## TiHfSe$_{2}$Te$_{2}$ (space group P3m1), -1% isotropic strain within the (0001) plane
DFT-HSE06 results
N(E) within ~0.2 eV of E$_{F}$: 0.191 states/eV per atom

## hexagonal FeGe (space group P6/mmm), +1.5% isotropic strain within the (10$\bar{1}$0) plane
DFT (LDA) results
magnetization M: 0.85 Bohr magnetons per atom
measured: unstrained FeGe (B20, P213): saturation moment per atom 0.5 μB (bulk, field-saturated helimagnet)

## Al$_{3}$CuNi$_{2}$ (space group Cmmm)
DFT-HSE06 results
N(E) within ~0.2 eV of E$_{F}$: 0.209 states/eV per atom

## LiLa2AuO2Te2 (space group P-4m2)
PBEsol+D3 results
theoretical E$_{gap}$: 1.21 eV

## Cd$_{2}$Zn$_{2}$SeTe$_{3}$ (space group Amm2)
DFT-r2SCAN results
heat of formation: -0.60 eV/atom

## Zn$_{2}$HgCd$_{3}$Te$_{6}$ (space group Cm)
PET-MAD-S 1.6 (machine-learned potential) results
heat of formation: -0.52 eV/atom

## CdZn3S3Se (space group Pmm2)
r2SCAN+D3(BJ) results
heat of formation: -0.92 eV/atom

## TiHfN$_{2}$O (space group I4mm)
DFT-r2SCAN results
unit-cell parameter a: 3.882 Å
cell parameter along the c axis: 10.40 Å
density: 5.726 g/cc
⟨d$_{NN}$⟩: 1.926 Å
shortest O–neighbor distance in the first coordination shell: 1.783 Å
longest O bond length in the first coordination shell: 1.967 Å